Simulation summary

trigonal CoAu2In2 (P3m1), gallium substituting for gold (11-fold site), site fraction 1/12 / HSEsol (remark: doubtful) / spin polarization near the Fermi level -22.59 % / total spin magnetic moment of the cell 11.05 Bohr magnetons
U2Ni12P7 (P-6), Hf substituting for U (18-fold site), 1 in 4 / DFT-PBEsol / spin polarization near the Fermi level 23.67 %
Cr2Hf2C3 (R3m), Sc substituting for Hf (3-fold site), 12.5% Sc / DFT-PBEsol (remark: doubtful: the result may have an error that comes from the set-up or the analysis) / spin polarization near the Fermi level -24.66 % / total spin magnetic moment of the cell 0.438 Bohr magnetons
trigonal Ba3Fe2InO9 (P-3m1) / DFT-r2SCAN (remark: doubtful) / spin polarization near the Fermi level 52.43 %
UCoAl (P-62m), (10-10) surface, 22.3 Å film / DFT-PBEsol / spin polarization near the Fermi level 49.38 %
cubic Y2FeGa6(111) surface (Fm-3m), slab thickness = 9.9 Å / DFT-PBEsol (remark: doubtful) / spin polarization near the Fermi level -3.40 %
tetragonal FeZn2(110) surface (I4/mmm), slab thickness = 5.5 Å / DFT-PBEsol (remark: doubtful) / spin polarization near the Fermi level -51.03 %
tetragonal MnFe2PtNi2(110) surface (P4mm), slab thickness = 5.6 Å / DFT-PBEsol (remark: not the ground state; doubtful) / spin polarization near the Fermi level -40.31 %
Mn8Co (I4/mmm), (110) surface, 10.4 Å film / DFT-PBEsol (remark: doubtful) / spin polarization near the Fermi level -6.50 % / maximum spin magnetic moment on a single atom 2.773 Bohr magnetons
monoclinic MnAu2Ag6 (C2/m) / DFT-r2SCAN (remark: doubtful) / spin polarization near the Fermi level -14.54 %
Co3PtNi2, (001) film, about 10 Å thick / rev-vdW-DF2 (remark: doubtful) / spin polarization near the Fermi level -76.46 %
tetragonal CmSe2 (P4/nmm) / DFT (LDA) (remark: doubtful) / spin polarization near the Fermi level -28.02 %
hexagonal Pt2Ni3Cu5 (P-6m2), gold substituting for platinum, 25% Au-doped / v2-sregTM (remark: doubtful) / spin polarization near the Fermi level -20.60 % / total spin magnetic moment of the cell 1.23 Bohr magnetons
L21 CrCo2Ga, germanium substituting for gallium, site fraction 1/8 / DFT-r2SCAN / spin polarization near the Fermi level 62.97 % / total spin magnetic moment of the cell 25.55 Bohr magnetons / maximum spin magnetic moment on a single atom 1.796 Bohr magnetons
FeCo7 (P-6m2), (11-20) surface, 3.7 Å film / HISS / spin polarization near the Fermi level 64.05 % / maximum spin magnetic moment on a single atom 3.319 Bohr magnetons
tetragonal Mg4FeRh5(101) surface (P4/mmm), slab thickness = 12.0 Å / DFT-r2SCAN (remark: doubtful) / spin polarization near the Fermi level 9.01 %